HSE06 run on Ga2Al5PAs6 (No. 8), neutral Ga on the Al site (site 5 of 5), 28-atom cell, chemical potentials of the pure elements finished: E_f = 0.34 eV
HSE06 run on (110)-oriented Sc5ZrAu4 surface (No. 123), 7.0 Å thick finished: WF = 3.48 eV